First-principles data

* HfMgAl2 [P4/mmm]: DFT (PBEsol) phonon-limited resistivity at 300 K 7.4 μΩ cm
* Sc-Y-Ag compound ScY$_3$Ag$_2$ [P4/mmm, no. 123], on the lattice of LaY3Ag2: DFT (PBEsol) phonon-limited resistivity at 300 K 47.0 μΩ cm
* VRh2Pt [Ama2]: DFT (PBEsol) phonon-limited resistivity at 300 K 27.6 μΩ cm
* Y$_2$NO [R$\bar{3}$m, no. 166]: DFT (PBEsol) phonon-limited resistivity at 300 K 12.7 μΩ cm
* Ti-V-Ga compound TiV$_6$Ga [Amm2, no. 38]: DFT (PBEsol) phonon-limited resistivity at 300 K 63.7 μΩ cm
* vanadium aluminum carbide V$_2$AlC [R3m, no. 160]: DFT (PBEsol) phonon-limited resistivity at 300 K 16.3 μΩ cm; vs measured: V2AlC (211 MAX phase, P63/mmc): resistivity = 25 μΩ cm (300 K)
* CaIrCuSi2 [I-4m2]: DFT (r2SCAN) phonon-limited resistivity at 300 K 13.9 μΩ cm
* Sr-Rh-Ni-Ga compound SrRhNiGa$_2$ [I$\bar{4}$m2, no. 119]: DFT (PBEsol) phonon-limited resistivity at 300 K 18.8 μΩ cm
* Ru-Pt-Cu-Al compound RuPt$_2$CuAl$_2$ [P$\bar{4}$m2, no. 115]: DFT (r2SCAN) phonon-limited resistivity at 300 K 35.9 μΩ cm
* LaPtSi2 [R-3m]: DFT (r2SCAN) phonon-limited resistivity at 300 K 23.5 μΩ cm
* Ti-Ni compound Ti$_3$Ni [P4/mmm, no. 123]: DFT (r2SCAN) phonon-limited resistivity at 300 K 59.8 μΩ cm
* tungsten tantalum carbide W$_3$Ta$_2$C$_5$ [P$\bar{6}$m2, no. 187]: DFT (r2SCAN) phonon-limited resistivity at 300 K 31.6 μΩ cm